Calculated properties

r²SCAN gives the (110) surface of HfSn (P213) (ending in Sn over HfSn) a surface relaxation Δz of the outer Sn atoms (relative to the slab center, outward positive) of 0.02 Å.
r²SCAN predicts that the (110) surface of BaZnF4 (Cmc21) (ending in F over Ba) has a surface relaxation Δz of the outer F atoms (relative to the slab center, outward positive) of -0.19 Å.
r²SCAN gives the cubic TiMnIrGe (100) surface (F-43m) (terminated by half a plane of MnIr, with TiGe beneath, from the bulk band edges) a valence band maximum below the vacuum level of 3.64 eV.
r²SCAN gives the (103) surface of Ba3Lu2O6 (I4/mmm) (ending in Ba over 2 O, from the bulk band edges) a CBM depth below vacuum of 0.56 eV.
r2SCAN with HSE06 band edges gives a tin-for-tellurium substitution (Sn_Te) in paratellurite (tellurium(IV) oxide) (under the most favorable growth conditions for the defect) (remark: further charges may be stable) an E_form (E_F at midgap) of 2.27 eV.
r²SCAN predicts that the orthorhombic SrZn2 (011) surface (Imma) (Sr-terminated, with Zn beneath) has a surface relaxation Δz of the outer Sr atoms (relative to the slab center, outward positive) of 0.11 Å.
HSE gives a boron–oxygen defect pair (B_C–O_i) in 4H-carborundum a metastable (1+/0) thermodynamic transition level above the valence band edge of 1.87 eV, a metastable (1+/0) thermodynamic transition level below the conduction band edge of 1.27 eV, a metastable (0/1-) thermodynamic transition level above the valence band edge of 1.78 eV and a metastable (0/1-) thermodynamic transition level below the conduction band edge of 1.36 eV.
r²SCAN gives the rhombohedral LaCuO3 (11-20) surface (R-3c) (terminated by 2 O, with O beneath) a magnetization integrated within the sphere around each topmost Cu atom of 0.22 μ_B.